Computed values

MACE-MPA-0 (machine-learned potential) predicts that Rb3CuI2 in Immm, No. 71 (+1% biaxial strain in the (001) plane) has a lowest q = 0 optical phonon frequency ν_opt (minus sign if imaginary) of 29.67 cm^-1.